Simulation summary

Q: What does HSE06 + Boltzmann transport with a constant mean free path give for full-Heusler LuNi2Sn (relaxed using the r2SCAN functional) (remark: the same calculation in r2SCAN missed its lab check)?
A: The apparent carrier density from the size of the mean Hall coefficient at 295 K is 1.77 ×10²² cm⁻³ and the Hall mobility at 295 K per nm of mean free path is 2.67 cm²/(V s).